DFT results

hybrid DFT (HSE06) gives a Si substitutional on N in c-BN (q = +2, 3 unpaired spins) (remark: its small supercell probably lowers the symmetry; from a small supercell, whose images affect the defect strongly) a Si-B bond length (4 nearest B atoms) of 1.87 Å and a radial force constant k_r between Si and each of its 4 nearest B neighbours of 17.8 eV/Å².
hybrid DFT (HSE06) gives interstitial Si in cubic BAs (space group F-43m) (net charge +2 e) (remark: from a small supercell, whose images affect the defect strongly) a Si-B bond length (4 nearest B atoms) of 2.08 Å, a radial force constant k_r between Si and each of its 4 nearest B neighbours of 5.2 eV/Å², a Si-As bond length (6 nearest As atoms) of 2.54 Å and a radial force constant k_r between Si and each of its 6 nearest As neighbours of 6.0 eV/Å².